{"formula": "SiF3I adsorbed on CoSi(100) exposing both Co and Si atoms", "xc": "optB88-vdW//rev-vdW-DF2", "remark": "the same calculation in rev-vdW-DF2 missed its lab check on binding energies", "harmonic Gibbs free energy of adsorption at 10 Pa and 200 °C [eV]": 0.44, "harmonic Gibbs free energy of adsorption at 10 Pa and 300 °C [eV]": 0.69, "harmonic Gibbs free energy of adsorption at 10 Pa and 400 °C [eV]": 0.92}